Simulation summary

We ran DD-PBE0 on HSE06 geometries on a vacancy of Zn in wurtzite ZnO (P63mc) (charge +1, spin 3/2, about C3v symmetry, nucleus: Zn with 4 O at 1.94 to 2.00 Å, 2.0 Å from the atom with the most spin, mean of 6 alike) (remark: the isotropic part lacks core polarization) and found that its isotropic hyperfine coupling constant of ⁶⁷Zn is -6.30 MHz and its b(⁶⁷Zn) (hyperfine convention A∥ = a + 2b) is -0.63 MHz.